Calculations on BaSrTi2O6 in Fm-3m, cubic ([001], [110] shear strain component = +1.12%) with optB88-vdW yield a directional harmonic mean hole mass ⟨1/m_h*⟩⁻¹ of 1.149 m_e, an E(ε) − E(0) of 0.608 meV per atom and a shear stress component of 1.375 GPa. With PBE0@PBE, we obtain for Si3CO8 in P1, triclinic a theoretical electronic band gap of 8.56 eV.